Compound & Symmetry & Functional & States at Fermi level with spin-orbit coupling [per eV per atom] \\
\hline
CaEu₂ReO₆ & P2₁/c, #14 & r2SCAN meta-GGA & 0.82 \\